First-principles data

SnSi2 (I-4m2), (1 0 0) slab, 8.2 Å film with H-terminated surfaces
functional: DFT-LDA
ionization energy: 4.60 eV

Pb5SnO6 (Pm), 2D form, number of layers: 1
functional: rVV10
remark: doubtful
ionization energy: 4.39 eV

GeTe, 2D form
functional: SCAN
ionization energy: 4.39 eV

tetragonal HfO2, (1 0 0) slab, d_slab = 5.3 Å
functional: DFT (PBE)
ionization energy: 4.58 eV

SrZrO3 (Pnma), (100) surface, 11.6 Å film
functional: optB88-vdW
ionization energy: 5.87 eV

LiSbTe2 (P-3m1), (10-10) slab, d_slab = 7.4 Å
functional: DFT (PBEsol)
ionization energy: 5.02 eV

Sc4Se3Te3 (P2/m), sheet, 2 layers
functional: DFT-LDA
ionization energy: 5.64 eV

M'-type LuTaO4, (0 1 0) slab, d_slab = 10.8 Å
functional: r2SCAN meta-GGA
ionization energy: 8.03 eV